Simulation summary

Task: estimate the r²SCAN result for BaTaVO6 (P3).
Answer: number of 2p electrons per oxygen atom in filled states 4.9 and normalized first moment of the occupied O 2p projected density of states about the VBM -2.01 eV

Task: estimate the r²SCAN result for beta-Li3VO4.
Answer: number of 3d electrons per vanadium atom in filled states 2.9, normalized first moment of the occupied V 3d projected density of states about the VBM -2.63 eV, number of 2p electrons per oxygen atom in filled states 5.0 and normalized first moment of the occupied O 2p projected density of states about the VBM -1.50 eV

Task: estimate the r²SCAN result for Zr5Pb3Si (P6_3/mcm, #193).
Answer: number of 3p electrons per silicon atom in filled states 2.8 and occupied Si 3p band center relative to the Fermi level -3.03 eV

Q: What does r²SCAN give for La2Ni4AgSb3 (P-4m2)?
A: The number of 5d electrons per lanthanum atom in filled states is 2.3, the occupied La 5d band center relative to the Fermi level is -2.57 eV, the number of 4f electrons per lanthanum atom in filled states is 0.2, the occupied La 4f band center relative to the Fermi level is -1.78 eV, the number of 3d electrons per nickel atom in filled states is 9.0 and the occupied Ni 3d band center relative to the Fermi level is -1.65 eV.